A neutral Se interstitial (Se_i) in CdZn7SeTe7 (P1) (pure-element reservoirs, 32-atom supercell) was studied in r2SCAN+D3(BJ)+SOC (remark: doubtful: it includes the strain energy of another functional's geometry), where its energy of formation equals 1.57 eV.
Within PET-OMat-S (machine-learned potential), a neutral vacancy on the Co sublattice (V_Co) (site 1 of 2) in Ti5Co4Pd (P4/mmm) (pure-element reservoirs, 40-atom supercell) is found to have an energy of formation of 1.35 eV.
A neutral vacancy on the Pd sublattice (V_Pd) (site 2 of 3) in Fe4PtPd3 (Cmmm) (pure-element reservoirs, 32-atom supercell) was studied in BEEF-vdW (remark: doubtful: it includes the strain energy of another functional's geometry), where its energy of formation equals 1.55 eV.
A neutral vacancy on the N sublattice (V_N) (next to 4 Hf and 2 Ti) in Hf2Ti2CN3 (P4/mmm) (pure-element reservoirs, 32-atom supercell) was studied in AM05 (remark: doubtful: it includes the strain energy of another functional's geometry), where its energy of formation equals 3.91 eV.
Within r2SCAN+D3(BJ), a neutral vacancy on the Cl sublattice (V_Cl) in Fr2AgSbCl6 (Fm-3m) (pure-element reservoirs, 30-atom supercell) is found to have an energy of formation of 3.03 eV.
A neutral vacancy on the Ag sublattice (V_Ag) (next to 2 Ag and 10 Pt) in Pt13Ag3 (Amm2) (in the platinum-rich limit, using a cell of 32 atoms) was studied in GAM (remark: doubtful: it includes the strain energy of another functional's geometry), where its energy of formation equals 1.04 eV.
A neutral vacancy on the Ga sublattice (V_Ga) in InGaAsSb (Pmn21) (pure-element reservoirs, 32-atom supercell) was studied in GGA-PBEsol, where its energy of formation equals 2.33 eV.
A neutral B interstitial in YCo3Cu2 (P6/mmm) (36-atom cell, from the pure elements) was studied in r2SCAN meta-GGA, where its energy of formation equals 0.56 eV.
A neutral C interstitial defect (C_i) in In3Te (R-3m) (pure-element reservoirs, 28-atom supercell) was studied in HSE06 hybrid DFT (remark: doubtful: it includes the strain energy of another functional's geometry), where its energy of formation equals 3.03 eV.
Within HSE06 hybrid DFT, a neutral vacancy on the vanadium sublattice (v_V) (site 1 of 2) in V3W5 (P4/mmm) (in the vanadium-rich limit, using a cell of 32 atoms) (remark: doubtful: it includes the strain energy of another functional's geometry) is found to have an energy of formation of 4.86 eV.
A neutral La-on-Sr antisite (La_Sr) in SrLaCuTe3 (P-1) (pure-element reservoirs, 36-atom supercell) was studied in HSE06 hybrid DFT (remark: doubtful: it includes the strain energy of another functional's geometry), where its energy of formation equals 0.21 eV.
A neutral vacancy on the Pd sublattice (V_Pd) (site 5 of 5) in Pd12In3Sn (P4/mmm) (pure-element reservoirs, 32-atom supercell) was studied in GAM (remark: doubtful: it includes the strain energy of another functional's geometry), where its energy of formation equals 1.37 eV.
A neutral W-on-Ti antisite in TiW2Mo4Al (R-3m) (32-atom cell, from the pure elements) was studied in HSE06 hybrid DFT (remark: doubtful: it includes the strain energy of another functional's geometry), where its energy of formation equals -0.01 eV.
Within GGA-PBEsol, a neutral Ir vacancy (site 2 of 3) in Ti6WIr5 (Cmmm) (36-atom cell, from the pure elements) is found to have an energy of formation of 2.37 eV.
A neutral N vacancy (site 6 of 6) in ScAl2N3 (P3m1) (48-atom cell, from the pure elements) was studied in GGA-PBEsol, where its energy of formation equals 5.44 eV.
A neutral vacancy on the C sublattice (V_C) in Hf2ZnC (P21/m) (pure-element reservoirs, 32-atom supercell) was studied in r2SCAN meta-GGA, where its energy of formation equals 3.00 eV.
Within HSE06 hybrid DFT, a neutral Ag-on-Mg antisite (Ag_Mg) in MgY2Ag5 (I4/mmm) (pure-element reservoirs, 32-atom supercell) (remark: doubtful: it includes the strain energy of another functional's geometry) is found to have an energy of formation of 0.32 eV.
Within GGA-PBEsol, a neutral vacancy on the Cu sublattice (V_Cu) (site 2 of 2) in Cu6Zn6In (C2/m) (pure-element reservoirs, 26-atom supercell) is found to have an energy of formation of 0.98 eV.
A neutral vacancy on the Se sublattice (V_Se) (site 7 of 7) in In4Ga4SSe7 (P1) (pure-element reservoirs, 32-atom supercell) was studied in r2SCAN+rVV10, where its energy of formation equals 2.40 eV.
Within HSE06 hybrid DFT, a neutral vacancy on the Sn sublattice (V_Sn) (4-fold site) in SnZnO2 (P-1) (pure-element reservoirs, 32-atom supercell) is found to have an energy of formation of 1.58 eV.
Within r2SCAN meta-GGA, a neutral vacancy on the Ge sublattice (V_Ge) (next to 1 Si and 3 Sn) in GeSiCSn (Pm) (pure-element reservoirs, 32-atom supercell) is found to have an energy of formation of -0.15 eV.
A neutral Li interstitial defect (Li_i) in GaAl6As7 (I-4m2) (pure-element reservoirs, 28-atom supercell) was studied in MACE-MPA-0 (machine-learned potential), where its energy of formation equals -0.22 eV.
A neutral Al-on-As antisite (Al_As) (site 4 of 6) in In5AlAs6 (P3m1) (pure-element reservoirs, 36-atom supercell) was studied in GGA-PBEsol, where its energy of formation equals 2.25 eV.
A neutral In vacancy (site 4 of 6) in In3NP2 (P3m1) (36-atom cell, from the pure elements) was studied in DFT-LDA (remark: doubtful: it includes the strain energy of another functional's geometry), where its energy of formation equals 3.68 eV.